Calculated properties

## a-InGaZnO4, Ga atom (bonded to 4 O; 2.98 Å from the defect) at interstitial H (charge -1; as a hydroxyl; nearest metals Zn at 2.5 Å, Ga at 2.6 Å, Ga at 2.6 Å, Zn at 2.7 Å and In at 3.0 Å)
HSE06 on r2SCAN geometries results
remark: such values missed their lab check; a learned potential made the glass; it may ionize in a larger cell; metals trap two of the electrons, and in HSE06 such forms are almost never as stable as charge +1; includes a lasting rearrangement of the glass
quadrupole coupling C_Q of ⁷¹Ga: 19.7 MHz